[MACE-MPA-0 (machine-learned potential)] Au1 Ga1 Hf1(11-20) surface [P-6m2, #187], 6.7 Å film: surface formation energy = 1.5 J/m^2
[PBE] L12 PtFe3(111) surface, 4.3 Å film: surface formation energy = 1.9 J/m^2
[HSE06@PBE] CdS, (110) film, about 15 Å thick, with Te for the outermost S: ionization potential = 5.5 eV
[r2SCAN+rVV10] CrB-type nickel monoboride(001) surface, 6.0 Å film: work function = 5.3 eV
[GW (G0W0 from PBE)] zinc-blende GeC [F-43m]: theoretical bandgap energy = 2.2 eV
[GFN1-xTB (tight binding)] C1 Ge4 Si3 [P3m1, #156], Ga on the Ge site (site 3 of 4), 1 in 16 (remark: doubtful: the cells may differ in a second way, such as a distortion that only some of them made, so their differences needn't come from the stated change): average DOS within approximately ±0.4 eV of the Fermi level = 0.208 states/eV per atom
[rev-vdW-DF2] PtSn4-type IrSn4(001) surface, 12.6 Å film: average DOS within approximately ±0.2 eV of the Fermi level = 0.592 states/eV per atom
[PBE] Cl3 Cs2 Li1 [P2_1/m, #11], Te on the Cl site (7-fold site), 1 in 12: substitution energy E_sub = 3.5 eV
[r2SCAN] MnRhP4 [P2/m]: average DOS within approximately ±0.2 eV of the Fermi level = 0.253 states/eV per atom, near-E_F spin polarization = -18.09 %, maximum spin magnetic moment on a single atom = 0.576 μB
[PBE] ordered ScNbAl1.5Ga0.5Sb2 [Cm, #8]: average DOS within approximately ±0.4 eV of the Fermi level = 0.422 states/eV per atom
[PBE+D3(BJ)] 1T-tantalum disulfide [P-3m1, #164]: lattice parameter a = 3.328 Å, c-axis length = 5.777 Å, ρ = 7.344 g/cm³, average distance from each atom to its closest neighbor = 2.467 Å, mean layer spacing = 5.777 Å [experiment: a = 3.35, c = 5.86 Å (α, CdI2 type), density = 7.1 g/cm³ (1s, pycnometry)]
[LDA] Al4 Ni3 Pt1(110) surface [P4/mmm, #123], 8.2 Å film: theoretical bandgap energy = 0.0 eV
[r2SCAN] Ni1 Pd1 Si2(110) surface [Pmm2, #25], 9.1 Å film: average distance from each atom to its closest neighbor = 2.342 Å, vertical distance between the film's topmost and bottommost nuclei = 6.954 Å, shortest interatomic distance = 2.273 Å
[PET-OMat-S (machine-learned potential)] Al6 Cu1 Pt1 [P4/mmm, #123]: volume per atom = 15 Å3/atom
[r2SCAN+D3(BJ)] Se1 Ta2 [P4/nmm, #129], Br on the Se site, 1 in 8: lattice parameter a = 3.347 Å, c-axis length = 10.44 Å, ⟨d_NN⟩ (dopant site, 5-fold coordination) = 3.117 Å, atomic volume change ΔΩ/Ω_0 = 4.032 %
[B3LYP] silicon disulfide (SiS2) [P2_1/c, #14]: theoretical largest spacing between adjacent energy levels near the Fermi level = 4.413 eV, theoretical energy gap between occupied and unoccupied states = 4.413 eV